DFT-HSE06 run on InAgCu₃ in No. 8, at 20 GPa finished: calculated energy gap = 0.00 eV
DFT-HSE06 run on InAl4As2Sb3 in Cm, +1% uniaxial strain along [010] finished: lattice parameter a = 14.10 Å, b-axis lattice constant = 4.316 Å, unit-cell parameter c = 10.46 Å, theoretical density = 4.428 g/cc, average nearest-neighbor distance = 2.570 Å, shortest bond length from In to its first coordination sphere = 2.773 Å
revPBE0 run on WMoO6 in R3m finished: incompressibility = 120 GPa
PET-MAD-S 1.6 (machine-learned potential) run on Sr2SnGaSi in Pm (remark: without LO-TO splitting) finished: highest phonon wavenumber at q = 0 (without LO–TO splitting) = 346 cm⁻¹